compound & case & theory & remark & passivation reaction energy (negative if exothermic) exchanging atoms with α-rhombohedral B and graphite (Fermi level at mid-gap of 4H-SiC) [eV] \\
\hline
B substituting for the C atom at a dangling-bond site (three Si back bonds) near the interface between SiO2 and the polar faces of 4H-SiC & 4H-SiC(000-1) C-face/SiO2, interface no. 2, 0.9 Å on the semiconductor side & DFT-r2SCAN & one site in one model; not checked against measurements & 0.99 \\